compound, system, functional, remark, result
rutile TiO2, "(110) film clamped to the lattice of RhO2, space group Cmm2, the ideal rutile cell's axes a ≤ b", PBEsol, "not checked against measurements; the cell is polar, so this may be a frozen ferroelectric's response; undoped rutile TiO2 comes out much too soft", ionic polarisation using formal charges 32.4 μC/cm²
the gas-phase reaction Mo(MeCp)(CO)2(NO) + Si(OH)(NH2)3 → Mo(OSi(NH2)3)(CO)2(NO) + MeCpH, second reactant: a molecular model of a silanol on nitride; surface modeled: silicon nitride; MeCpH: 1-methylcyclopentadiene, ωB97X-D3(BJ), "another of the model's groups binds in the highest saddle, which may lie too low", activation entropy ΔS‡ at 298 K and 1 bar for the singlet pathway from isolated reactants -216.7 J/(mol K); zero-point energy of the singlet transition state relative to the separated reactants -6.2 kJ mol⁻¹
cyclo[CH2CH2CHCHCH] adsorbed on Mo/N-terminated β-Mo2N(001), -, r2SCAN+rVV10//rev-vdW-DF2, the same calculation in rev-vdW-DF2 missed its lab check, formation energy referenced to gas-phase CH4 and H2 3.60 eV
CH2NCH2* dissociation to CH2N* + CH2* on NiSi2(111)-Si, -, rev-vdW-DF2, not checked against measurements, reaction energy at infinite separation of the adsorbed species 0.44 eV